(111) surface of iridium carrying 8.8 F per nm² on the terrace, etch step *IrF4 + *F → IrF5(g) (the Ir is an adatom, and takes F from the terrace), 1.02 nm² surface cell / r2SCAN+rVV10 (remark: its electronic state is in doubt) / iridium-fluorine distance in the transition-state geometry, for the bond that forms: 2.47 Å / Ir-F distance at the transition state, a bond that the reaction breaks, shorter of two: 2.03 Å / Ir-F interatomic distance at the saddle point, longer of two bonds the reaction breaks: 3.60 Å / minimum possible magnitude of the TS imaginary frequency: 144 1/cm